According to GAM, the (100) surface of Pb3Sn2Se5 (space group Immm, orthorhombic) (8.5 Å film) has a computed minimum direct energy gap of 1.032 eV.
According to DFT-r2SCAN, CoPt (space group P4/nmm, tetragonal) has a ΔHf of -0.1 eV per atom. Measurements on CoPt (P4/mmm) find a formation enthalpy of -26.8 kJ/mol (ordered).
According to DFT-PBEsol, a (001)-cut slab of WAl (about 11 Å thick, with Ni for the outermost Al) has a WF of 4.3 eV.
At the TM level, the point defect Ta_Sr in Ba2SrGe6 (space group Immm, orthorhombic) (1 in 4) shows a density of electronic states g(E) within roughly 0.4 eV on either side of the Fermi level of 0.288 states/eV per atom.
At the DFT-PBEsol level, a (110)-cut slab of Li2CdSb (about 7 Å thick, with Mg for the outermost Cd) shows a WF of 3.8 eV.
At the DFT-HSE06 level, a neutral Ba vacancy (site 2 of 2) in Ba6S5Te (space group C2/m) (36-atom cell, from the pure elements) (remark: doubtful: it includes the strain energy of another functional's geometry) shows an E_f of 7.5 eV.
At the DFT (LDA) level, the point defect Mo_Sb in Sc2SbO2 (space group I4/mmm, tetragonal) (1 in 5) shows a density of electronic states g(E) within roughly 0.4 eV on either side of the Fermi level of 0.407 states/eV per atom, a total spin moment per cell of 0.000 μB and a highest spin moment of any atom of 0.000 μB.
At the HSEsol level, the (100) surface of YGe (space group Pnma, orthorhombic) (15.8 Å film) shows a computed band-gap energy of 0.0 eV. Experiment gives bulk YGe (Cmcm) a band gap of 0 eV (metallic, no gap).